When Bi2Te3 (R-3m) (-2% (0001) biaxial strain) is calculated with DFT (LDA), the computed band gap is 0.33 eV. In experiments on unstrained Bi2Te3 (R-3m), the band gap is 0.15 eV (0 K). When CaCdF4 (Cmmm) is calculated with GW (G0W0 from PBE), the computed band gap is 7.78 eV.